DFT results

| Crystal | Symmetry | Functional | Volume [Å³/atom] |
|---|---|---|---|
| Ru2BaSiP | I4mm | CHGNet 0.3.0 (machine-learned potential) | 20.9 |